## monoclinic HfO$_2$($\bar{1}$11) fluorinated to 18.3 F atoms/nm², surface Hf atom (bonded to 4 F and 4 O; 2.2 Å below the adsorbate-free surface's top heavy atom) beside intact adsorbed EtSH, coverage 0.76 per nm²
HSE06 ΔSCF on r2SCAN+rVV10 geometries results
remark: its lab check passed, but had no case like this; the surface is metastable, as it has a lower form; its calibration, in a metal, may not carry over; a bond of the surface opens; less sure for a transition metal in a compound
core-level Hf 4f7/2 binding energy (from the vacuum level of the adsorbate-free surface, calibrated to one measured line): 24.89 eV